DFT results

At the DFT-LDA level, Mn₂Ag₂AlS₆(110) in C2/m (thickness t = 9.7 Å) shows an E_vac − EF of 5.7 eV.

According to PET-OMat-S (machine-learned potential), LaYMn₂Al₆ in Fm3̄m has a Hill shear modulus of 51.02 GPa, an E_VRH of 127.0 GPa, a maximum phonon frequency at Γ (simulation cell) of 499.4 1/cm, an enthalpy of mixing ΔH_mix from the Pm3̄m end members LaMnAl₃ and YMnAl₃ of 3.021 meV per atom, a Poisson's ratio (Voigt–Reuss–Hill average) of 0.245 and a longitudinal sound speed in the polycrystalline material of 5.934 km s⁻¹.